Computed values

Task: estimate the PBEsol result for the (5 5 -2)-oriented surface of cubic W [Im-3m, cubic] (unreconstructed, vicinal to (110)) (remark: not checked against measurements).
Answer: work function 4.44 eV

Q: What does rev-vdW-DF2 on r²SCAN+rVV10 geometries give for one Ne atom in hydrogenated amorphous carbon (a-C:H) with 36% H (modelled as C96H54) (remark: not checked against measurements; the glass is a bond-switching model)?
A: The solution energy at the lowest site (from the free gas, negative if bound, median over 5 cells) is -0.12 eV.

Q: What does HSE06 on r²SCAN geometries give for an extra Ni atom in amorphous CaMgSi2O6 (charge +3, Fermi level at mid-gap, mean over cells' lowest sites) (remark: not checked against measurements; a learned potential made the glass; an electronic state is unsure)?
A: The solution energy (against a free Ni atom) is 0.37 eV.

Q: What does CCSD(T)//ωB97X-D3(BJ) give for I⁻ formation from gaseous WI2 by electron-induced ion-pair dissociation, leaving WI⁺ (remark: not checked against measurements)?
A: The thermochemical threshold energy at 0 K is 7.75 eV.

Q: What does vdW-DF2 give for SiH2(NMe2)2 adsorbed on bare NiAl(110) (coverage 1.08 per nm², intact) (remark: the same calculation in r2SCAN+rVV10 missed its lab check)?
A: The adsorption energy (negative if bound) is -0.44 eV.

Task: estimate the r²SCAN+rVV10 result for an N atom (in C6H18N3Sn; bonded to 2 C and Sn, and to Si of the surface; one of 2 alike) of reacted Sn(NMe2)4 (split into C6H18N3Sn (on Si) and C2H6N (on Si)) on bare Si(100) p(2×2) surface with tilted dimers (coverage 0.85 per nm²) (remark: other products may be lower).
Answer: bond length N-C 1.48 Å, bond length N-Sn 2.41 Å, bond length N-Si (to the surface) 1.84 Å and height above the adsorbate-free surface's top heavy atom 1.4 Å

Q: What does LDA give for rutile-phase TiO2 containing 2 Al in place of Ti and 1 vacant O site per 8 formula units (lowest arrangement found, (110) film at -2% biaxial strain, space group Cm) (remark: not checked against measurements)?
A: The theoretical band gap is 2.15 eV.

Q: What does B2GP-PLYP-D3(BJ)//ωB97X-D3(BJ) give for the loss of I⁻ from PH2I on gas-phase electron attachment to leave neutral PH2 (remark: not checked against measurements)?
A: The thermochemical threshold energy at 0 K is -0.84 eV.